{"compound": "Rb4GeBr6", "space_group": "R-3c, rhombohedral", "method": "r²SCAN+rVV10", "distance to the next valence band [eV]": 0.00}
{"compound": "Ba3Te2Br", "space_group": "C2/m, monoclinic", "method": "r²SCAN+rVV10", "plasma frequency [eV]": 3.06, "rms Fermi velocity [×10⁵ m/s]": 6.53, "resistivity times mean free path [×10⁻¹⁶ Ω m²]": 35.0, "lowest plasma frequency [eV]": 2.90, "highest plasma frequency [eV]": 3.14, "resistivity times mean free path along best axis [×10⁻¹⁶ Ω m²]": 33.6}
{"compound": "ScHfCo10", "space_group": "Pmmm", "method": "r2SCAN", "states at Fermi level with spin-orbit coupling [per eV per atom]": 0.86, "cohesive energy with spin-orbit coupling [eV/atom]": 4.78}
{"compound": "Ag2AlAsS4", "space_group": "P1, triclinic", "method": "r2SCAN", "hole mass (at 17° from the normal to the ac plane) [m_e]": 1.4, "hole mass (at 19° from [101]) [m_e]": 2.6, "hole mass (at 12° from [10−1]) [m_e]": 3.3}